Calculations on tetragonal ScGeSbTe₄ (space group I-4m2) (under biaxial strain of +1.5% in the (001) plane) with DFT (PBE) yield an average in-plane stress (σxx + σyy)/2 (tensile > 0) of 1.805 GPa.
Calculations on InB6N7 (space group Fmm2) with hybrid DFT (HSE06) yield a calculated minimum direct band gap of 4.626 eV.
With GFN1-xTB (tight binding), we obtain for monoclinic CoNi₃GeSi₃ (space group Pm) (remark: doubtful: it relaxed to a cell whose proportions differ from the given one's by over 8%; without LO-TO splitting) a highest Γ-point phonon frequency of 341 1/cm.
Calculations on Ga3NAs2 (space group P3m1) with DFT-LDA yield an electronic DOS in a window of about ±0.2 eV centered on the Fermi energy of 0.094 states/eV per atom, an arithmetic mean of the Voigt and Reuss shear moduli of 41.28 GPa, an E_Hill of 107.4 GPa, a single-crystal elastic constant C11 of 138.5 GPa, a single-crystal elastic constant C12 of 67.53 GPa and a single-crystal elastic constant C13 of 51.23 GPa.
With GFN1-xTB (tight binding), we obtain for orthorhombic ordered In₀.₅Ga₀.₅N (space group Pna2₁) a mean atomic volume of 15 Å^3/atom.
Calculations on orthorhombic Co₄Ni₃Cu (space group Pmmm) with EAM (force field) (remark: without LO-TO splitting) yield a highest Γ-point phonon frequency of 314 1/cm.
Calculations on hexagonal La2O3 (space group P-3m1) (-1.5% biaxial strain in the (0001) plane) with DFT (r2SCAN) yield a wavenumber of the lowest-lying optical phonon at the Brillouin zone centre (negative if imaginary) of 101.9 1/cm, an average electronic part of the relative permittivity of 4.438, a static refractive index n(0) averaged over directions of 2.107 and an optical anisotropy Δn (ne − no) of -0.043. In experiments on unstrained La2O3 (P-3m1), the electronic permittivity is 4 (from refractive index squared) and the refractive index is 1.89 (at 2000 nm).
With DFT (PBEsol), we obtain for monoclinic CdCrO₂ (space group P2₁/m) an electronic DOS in a window of about ±0.2 eV centered on the Fermi energy of 0.359 states/eV per atom, a spin polarisation in the vicinity of the Fermi level of 60.63 % and a largest atomic spin magnetic moment of 2.970 Bohr magnetons.
Calculations on cubic germanium nitride (space group I-43d) (under biaxial strain of +0.75% in the (111) plane) with DFT (r2SCAN) yield a calculated energy gap of 2.2 eV.
Calculations on tetragonal InH₂F (space group P4/mmm) with LAK yield an electronic DOS in a window of about ±0.2 eV centered on the Fermi energy of 0.046 states/eV per atom.
With PET-OMAD-S (machine-learned potential), we obtain for orthorhombic HfTaCN (space group Pmm2) a mean atomic volume of 12 Å^3/atom.
Calculations on tetragonal Sr₂TiPbO₆ (space group P4/mmm) with SevenNet-l3i5 (machine-learned potential) yield a wavenumber of the lowest-lying optical phonon at the Brillouin zone centre (negative if imaginary) of -286.1 1/cm.
With DFT (r2SCAN), we obtain for trigonal NbMo₂ (space group P-3m1) (under biaxial strain of +1.2% in the (0001) plane) a strain perpendicular to the (0001) plane of -1.277 %.
With DFT (r2SCAN), we obtain for tetragonal RuAl₂ (space group I4/mmm) (remark: doubtful: it includes the strain energy of another functional's geometry) a formation energy from the elements of -0.8 eV/atom.
With GLLB-SC, we obtain for rhombohedral ordered Cd₀.₅Zn₀.₅SiO₃ (space group R3) an effective mass of electrons of 0.37 m0.
Calculations on Mn6CuAlC2 (space group P4/mmm) with DFT (PBE) yield a net spin moment of 1.0 μB per atom.
Calculations on orthorhombic SrRuPt (space group Imma) with rSCAN (remark: doubtful: it includes the strain energy of another functional's geometry) yield a formation energy from the elements of -0.3 eV/atom.
Calculations on In2Ga2SSe3 (space group P3m1) with PBE+D3(BJ) yield a calculated minimum direct band gap of 0.594 eV.
With DFT (PBEsol), we obtain for GaScSi2O7 (space group C2) a volumetric mass density of 3.923 g/cm³, a mean nearest-neighbor separation of 1.706 Å, a unit-cell parameter a of 6.331 Å, a lattice constant b of 8.307 Å, a length of lattice vector c of 4.654 Å and a lattice angle β of the conventional cell of 102.0 °.
Calculations on monoclinic MnCoNi₆ (space group C2/m) with MEAM (force field) yield a mean atomic volume of 11 Å^3/atom.
Calculations on trigonal ordered HgSe₀.₅Te₀.₅ (space group P3m1) (constrained to the Cd₂SeTe lattice) with PET-OMat-S (machine-learned potential) yield a compression modulus of 41 GPa.
With MACE-MPA-0 (machine-learned potential), we obtain for Y5Si3C (space group P63/mcm) a mean atomic volume of 22 Å^3/atom.
With PET-OMat-S (machine-learned potential), we obtain for wolframite nickel tungstate (-0.75% [001] uniaxial strain) a strain-induced change in total energy of 0.430 meV atom⁻¹ and a uniaxial stress σ (positive in tension) of -1.669 GPa.
With PET-OMat-S (machine-learned potential), we obtain for orthorhombic MnPtCo₂Ni₄ (space group Pmm2) (remark: without LO-TO splitting) a highest Γ-point phonon frequency of 267 1/cm.